C1 Ca2 Fe2 Sn2 (space group C2/m), at the lattice parameters of Ca2Fe2Ge2C / DFT-PBEsol / ⟨d_NN⟩: 2.155 Å / average distance from the Sn site to its 3 nearest neighbors: 2.414 Å
LiCoN (space group Pmn21), +4.5% biaxial strain in the (010) plane, other dimensions held / DFT (r2SCAN) / ⟨d_NN⟩: 1.909 Å / minimum first-shell distance around Li: 2.059 Å / d_max from Li to its first coordination shell: 2.110 Å